lithium niobate (LiNbO3) [R3c] (LiNbO3 structure, sheared on the (0001) plane in the [-1100] direction, all other stresses zero) was studied in DFT-PBEsol (remark: the same calculation in r2SCAN missed its lab check), where its τ_ideal (true shear stress, first peak) equals 10.3 GPa.

silicon nitride (Si3N4) [P63/m] (β-Si3N4 prototype, sheared along [0001] on (11-20), all other stresses zero) was studied in RPBE (remark: the same calculation in r2SCAN missed its lab check), where its τ_ideal (true shear stress, first peak) equals 21.1 GPa.

Within DFT-PBEsol, an ordered alloy with magnesium at a site fraction x = 1/8 on the aluminum sublattice of aluminum nitride (AlN) [P63mc] (hexagonal wurtzite, P3m1-symmetric Al7MgN8 cell with no net charge, shear deformation in the (10-10)[-12-10] system, otherwise stress-free) (remark: not checked against measurements; earlier instabilities weren't tested) is found to have a τ_ideal (true shear stress, first peak) of 12.3 GPa, an engineering shear strain γ at the ideal shear strength of 20 % and a change in ideal shear strength relative to the pure host of -27.0 %.

Within DFT-r2SCAN, an ordered alloy with Se on 1 of 16 Si sites in Si [Fd-3m] (neutral Si15Se cell of symmetry F-43m, in shear on (111) along [11-2], other stresses relaxed) (remark: not checked against measurements; earlier instabilities weren't tested) is found to have a τ_ideal (true shear stress, first peak) of 7.44 GPa, an engineering shear strain γ at the ideal shear strength of 35 % and a change in ideal shear strength relative to the pure host of -21.4 %.

Within DFT-r2SCAN, carbon (C) [Fd-3m] ((111)[11-2] shear superimposed on a constant hydrostatic tensile stress of 2 GPa, other stress components relaxed, stress and strain relative to the hydrostatic state) (remark: not checked against measurements) is found to have a τ_ideal (true shear stress, first peak) of 96.2 GPa and an engineering shear strain γ at the ideal shear strength of 30.2 %.

aluminum (Al) [Fm-3m] (fully relaxed (001)[110] shear deformation) was studied in RPBE (remark: the same calculation in r2SCAN missed its lab check; in r2SCAN an instability sets in before the peak), where its τ_ideal (true shear stress, first peak) equals 4.67 GPa.

Au [Fm-3m] (in shear on (111) along [11-2], other stresses relaxed) was studied in DFT-r2SCAN (remark: this method missed its lab check; so low a stress is rough, and there may be a later peak), where its τ_ideal (true shear stress, first peak) equals 0.54 GPa and its theoretical shear strength normalised by the shear modulus equals 0.043.

aluminum oxide (Al2O3) [R-3c] (corundum structure, (0001)[-1100] shear, all other stress components relaxed) was studied in DFT-PBEsol (remark: the same calculation in r2SCAN missed its lab check; in r2SCAN an instability sets in before the peak), where its τ_ideal (true shear stress, first peak) equals 22.9 GPa.